Task: estimate the GGA-PBEsol result for SrMg<sub>2</sub>S<sub>3</sub> in P-3m1, #164.
Answer: cell volume per atom 20.2 A^3/atom

In the lab, CdO (Fm-3m) shows an optical gap of 2.29 eV (polycrystal, direct, Burstein-shifted, electron concentration 0.9 to 1.6e20 cm-3, photocurrent quantum yield spectra).
Q: What does N12-SX give for CdO in P6<sub>3</sub>mc, #186?
A: The calculated band gap is 1.11 eV.

Task: estimate the SevenNet-0 (machine-learned potential) result for GaWS<sub>4</sub> in C2/m, #12.
Answer: ΔE<sub>f</sub> -0.50 eV/atom

Q: What does HSE03 give for FeCo2Ga in Fm-3m (+2.4% biaxial strain in the (001) plane, other dimensions held) (remark: without LO-TO splitting)?
A: The top zone-centre optical mode is 246 cm^-1.

Q: What does HSE give for NbLu<sub>3</sub>O<sub>7</sub> in Cmcm, #63?
A: The lowest zone-centre optic mode frequency (negative when imaginary) is -94.51 cm^-1.

Q: What does HSE give for Y<sub>6</sub>Si<sub>3</sub>Te<sub>2</sub>S in C2/m, #12?
A: The calculated band gap is 0.00 eV.

Task: estimate the PET-OMat-S (machine-learned potential) result for Pb2Fe2OS2F2 in I4/mmm (-3% biaxial strain in the (001) plane) (remark: without LO-TO splitting).
Answer: top zone-centre optical mode 621 cm^-1

Task: estimate the GGA-PBEsol result for SnLi<sub>2</sub>GeTe<sub>4</sub> in Fmm2, #42 (remark: doubtful: it relaxed to a cell whose proportions differ from the given one's by over 8%).
Answer: bulk modulus B 20 GPa